calcium gallium germanide Ca2Ga3Ge [Cm] | r2SCAN | ε2 at 0.5 eV excluding the intraband (Drude) term 38 | ε2 at 0.75 eV excluding the intraband (Drude) term 34 | ε2 at 1 eV excluding the intraband (Drude) term 29 | ε2 at 1.25 eV excluding the intraband (Drude) term 28 | ε2 at 1.5 eV excluding the intraband (Drude) term 25 | ε2 at 2 eV excluding the intraband (Drude) term 19
AgAu7Al2 intermetallic [I4/mmm] | r2SCAN | ε2 at 3 eV excluding the intraband (Drude) term 6.1 | ε2 at 5 eV excluding the intraband (Drude) term 4.0
Co2ZnAl intermetallic [P4/mmm] | r2SCAN | ε2 at 3 eV excluding the intraband (Drude) term 11 | ε2 at 5 eV excluding the intraband (Drude) term 10
Rh2WGa intermetallic [P4/mmm] | r2SCAN | ε2 at 0.5 eV excluding the intraband (Drude) term 19 | ε2 at 0.75 eV excluding the intraband (Drude) term 26 | ε2 at 1 eV excluding the intraband (Drude) term 31 | ε2 at 1.25 eV excluding the intraband (Drude) term 32 | ε2 at 1.5 eV excluding the intraband (Drude) term 33 | ε2 at 2 eV excluding the intraband (Drude) term 28
zirconium tin carbide Zr5Sn3C [P63/mcm] | r2SCAN | ε2 at 3 eV excluding the intraband (Drude) term 15 | ε2 at 5 eV excluding the intraband (Drude) term 11
MgAg2Ga3 intermetallic [Cmmm] | r2SCAN | ε2 at 3 eV excluding the intraband (Drude) term 8.6 | ε2 at 5 eV excluding the intraband (Drude) term 2.8
praseodymium rhenium carbide Pr12Re5C15 [P-62m] | r2SCAN | ε2 at 0.5 eV excluding the intraband (Drude) term 13 | ε2 at 0.75 eV excluding the intraband (Drude) term 12 | ε2 at 1 eV excluding the intraband (Drude) term 9.8 | ε2 at 1.25 eV excluding the intraband (Drude) term 13 | ε2 at 1.5 eV excluding the intraband (Drude) term 16 | ε2 at 2 eV excluding the intraband (Drude) term 14
Ir3Zn7 [C2/m] | r2SCAN | ε2 at 0.5 eV excluding the intraband (Drude) term 64 | ε2 at 0.75 eV excluding the intraband (Drude) term 39 | ε2 at 1 eV excluding the intraband (Drude) term 33 | ε2 at 1.25 eV excluding the intraband (Drude) term 27 | ε2 at 1.5 eV excluding the intraband (Drude) term 24 | ε2 at 2 eV excluding the intraband (Drude) term 15
Ca4CoSn8 intermetallic [Pmm2] | r2SCAN | ε2 at 0.5 eV excluding the intraband (Drude) term 99 | ε2 at 0.75 eV excluding the intraband (Drude) term 74 | ε2 at 1 eV excluding the intraband (Drude) term 49 | ε2 at 1.25 eV excluding the intraband (Drude) term 42 | ε2 at 1.5 eV excluding the intraband (Drude) term 27 | ε2 at 2 eV excluding the intraband (Drude) term 14
holmium palladium germanide Ho3Pd4Ge4 [Immm] | r2SCAN | ε2 at 0.5 eV excluding the intraband (Drude) term 34 | ε2 at 0.75 eV excluding the intraband (Drude) term 24 | ε2 at 1 eV excluding the intraband (Drude) term 17 | ε2 at 1.25 eV excluding the intraband (Drude) term 20 | ε2 at 1.5 eV excluding the intraband (Drude) term 18 | ε2 at 2 eV excluding the intraband (Drude) term 16
LaY2Rh2 [Cmcm] | r2SCAN | ε2 at 0.5 eV excluding the intraband (Drude) term 46 | ε2 at 0.75 eV excluding the intraband (Drude) term 35 | ε2 at 1 eV excluding the intraband (Drude) term 26 | ε2 at 1.25 eV excluding the intraband (Drude) term 22 | ε2 at 1.5 eV excluding the intraband (Drude) term 22 | ε2 at 2 eV excluding the intraband (Drude) term 19
cobalt tin boride Co3SnB [Pm-3m] | r2SCAN | ε2 at 0.5 eV excluding the intraband (Drude) term 21 | ε2 at 0.75 eV excluding the intraband (Drude) term 19 | ε2 at 1 eV excluding the intraband (Drude) term 11 | ε2 at 1.25 eV excluding the intraband (Drude) term 15 | ε2 at 1.5 eV excluding the intraband (Drude) term 19 | ε2 at 2 eV excluding the intraband (Drude) term 17
Nb6NiGa2 intermetallic [P-62m] | r2SCAN | ε2 at 3 eV excluding the intraband (Drude) term 18 | ε2 at 5 eV excluding the intraband (Drude) term 11
rhodium platinum silicide RhPtSi [F-43m] | r2SCAN | ε2 at 3 eV excluding the intraband (Drude) term 6.6 | ε2 at 5 eV excluding the intraband (Drude) term 8.2
Ni5ZnGa2 [Cmmm] | r2SCAN | ε2 at 3 eV excluding the intraband (Drude) term 9.1 | ε2 at 5 eV excluding the intraband (Drude) term 10
Hf3ZrRh4 [R-3m] | r2SCAN | ε2 at 3 eV excluding the intraband (Drude) term 8.7 | ε2 at 5 eV excluding the intraband (Drude) term 14
lanthanum ruthenium tin phosphide LaRu2SnP [P4/nmm] | r2SCAN | ε2 at 3 eV excluding the intraband (Drude) term 11 | ε2 at 5 eV excluding the intraband (Drude) term 9.6
MgGa2 intermetallic [P63/mmc] | r2SCAN | ε2 at 3 eV excluding the intraband (Drude) term 26 | ε2 at 5 eV excluding the intraband (Drude) term 3.4
Ca2Au2Zn3 intermetallic [C2/m] | r2SCAN | ε2 at 3 eV excluding the intraband (Drude) term 5.2 | ε2 at 5 eV excluding the intraband (Drude) term 4.3
pentacopper silicide [Cmmm] | r2SCAN | ε2 at 3 eV excluding the intraband (Drude) term 9.8 | ε2 at 5 eV excluding the intraband (Drude) term 7.1
hafnium beryllium boride HfBeB [P-6m2] | r2SCAN | ε2 at 0.5 eV excluding the intraband (Drude) term 3.1 | ε2 at 0.75 eV excluding the intraband (Drude) term 9.5 | ε2 at 1 eV excluding the intraband (Drude) term 16 | ε2 at 1.25 eV excluding the intraband (Drude) term 19 | ε2 at 1.5 eV excluding the intraband (Drude) term 18 | ε2 at 2 eV excluding the intraband (Drude) term 12
Mg3AgZn8 intermetallic [P3m1] | r2SCAN | ε2 at 3 eV excluding the intraband (Drude) term 12 | ε2 at 5 eV excluding the intraband (Drude) term 2.4
Y2InBi [Cmcm] | r2SCAN+rVV10 | ε2 at 3 eV excluding the intraband (Drude) term 11 | ε2 at 5 eV excluding the intraband (Drude) term 10
HfAu8 intermetallic [I4/mmm] | r2SCAN | ε2 at 0.5 eV excluding the intraband (Drude) term 114 | ε2 at 0.75 eV excluding the intraband (Drude) term 62 | ε2 at 1 eV excluding the intraband (Drude) term 46 | ε2 at 1.25 eV excluding the intraband (Drude) term 29 | ε2 at 1.5 eV excluding the intraband (Drude) term 18 | ε2 at 2 eV excluding the intraband (Drude) term 12